- C, Si at a substitutional site in a sheet, on 1 of 32 sublattice sites: BLYP (remark: doubtful) electron affinity 3.95 eV
- GaTe, sheet: r2SCAN electron affinity 3.83 eV
- Bi2 S3, freestanding sheet: HSE06@PBE electron affinity 4.26 eV
- Al1 In1 N2 (Pna2₁), (010) face, film thickness 13.3 Å: r2SCAN electron affinity 4.03 eV